amorphous HfO2 with 6.7 OH per nm², reaction AsH3 → AsH2* + H*, 1.19 nm² cell by r2SCAN+rVV10 (remark: one patch of a glass that a learned potential made) => As–O separation at the saddle point for the bond that forms 2.01 Å, H–Hf separation at the saddle point for the bond that forms 2.00 Å, As–H separation at the saddle point for the bond that breaks 1.78 Å, lower limit on the imaginary-mode wavenumber at the TS 284 cm^-1